When palladium (111) surface, bare before adsorption, with 7.6 × 10¹⁴ Cl atoms/cm² adsorbed (0.79 nm² cell) is calculated with r2SCAN+rVV10 (remark: from a provisional projection; its electronic state is in doubt; r2SCAN+rVV10's magnetism here may be an artefact), the average ICOHP(Cl–Pd) (added Cl at fcc site, bound to 3 Pd) is -1.43 eV and the bond order (ICOBI) averaged over the bonds from added Cl in a face-centred cubic (fcc) hollow to its 3 Pd neighbours is 0.22.